DFT results

1. orthorhombic germanium(IV) sulfide (Fdd2): r2SCAN+rVV10 (remark: without LO-TO splitting) top zone-centre optical mode 434 cm⁻¹
2. rhombohedral KBrF2 (R-3m): HSE06 hybrid DFT (remark: without LO-TO splitting) top zone-centre optical mode 479 cm⁻¹
3. tetragonal AcNaO2 (I41/amd): r2SCAN meta-GGA (remark: without LO-TO splitting) top zone-centre optical mode 356 cm⁻¹
4. monoclinic Sr2SiS4 (P21): r2SCAN meta-GGA (remark: without LO-TO splitting) top zone-centre optical mode 543 cm⁻¹
5. orthorhombic PdK2Sb2 (Cmcm): r2SCAN+rVV10 (remark: without LO-TO splitting) top zone-centre optical mode 231 cm⁻¹
6. monoclinic Hf3F11 (C2): r2SCAN meta-GGA (remark: without LO-TO splitting) top zone-centre optical mode 680 cm⁻¹
7. triclinic V2KCsS6 (P1): r2SCAN meta-GGA (remark: without LO-TO splitting) top zone-centre optical mode 522 cm⁻¹
8. monoclinic BiYO2Cl2 (P21/m): r2SCAN+D4 (remark: without LO-TO splitting) top zone-centre optical mode 532 cm⁻¹
9. tetragonal Li2TiF6 (lithium hexafluorotitanate) (P42/mnm): r2SCAN meta-GGA (remark: without LO-TO splitting) top zone-centre optical mode 710 cm⁻¹
10. TlReO4 (Cmc21): r2SCAN meta-GGA (remark: without LO-TO splitting) top zone-centre optical mode 993 cm⁻¹
11. PbCdGeS4 (I-4): r2SCAN+rVV10 (remark: without LO-TO splitting) top zone-centre optical mode 390 cm⁻¹
12. trigonal BaLi5F7 (P31c): r2SCAN meta-GGA (remark: without LO-TO splitting) top zone-centre optical mode 657 cm⁻¹
13. rhombohedral NaBe2(BO3)F2 (sodium beryllium fluoroborate) (R32): r2SCAN meta-GGA (remark: without LO-TO splitting) top zone-centre optical mode 1321 cm⁻¹
14. monoclinic SbI3 (antimony triiodide) (C2/m): r2SCAN+rVV10 (remark: without LO-TO splitting) top zone-centre optical mode 188 cm⁻¹ [experiment: SbI3 (R-3): highest zone-centre phonon 177 cm⁻¹ (powder, Au mode, dispersed in Nujol, infrared absorption)]
15. rhombohedral InF3 (indium(III) fluoride) (R-3c): r2SCAN meta-GGA (remark: without LO-TO splitting) top zone-centre optical mode 596 cm⁻¹
16. monoclinic cupric fluoride: PBEsol+U (remark: without LO-TO splitting) top zone-centre optical mode 546 cm⁻¹